Computed values

H_O in low-density a-InGaZnO₄ (4.75 g/cm³), Fermi level at the CB minimum, reservoirs ½O₂ and ½H₂; r2SCAN (remark: a learned potential made the glass; not checked against measurements; some of its traps are shallow in r2SCAN, and may ionise in a larger cell); std. dev. of formation energy over sites, q = -1: 0.51 eV